Simulation summary

Li<sub>4</sub>KNBr<sub>2</sub> in R-3m, #166 was studied in PBE0-1/3, where its lowest zone-center optical phonon frequency (negative if imaginary) equals 68.01 1/cm. AuScS<sub>2</sub> in R3m, #160 was studied in DD-PBE0+SOC, where its calculated band-gap energy equals 1.14 eV.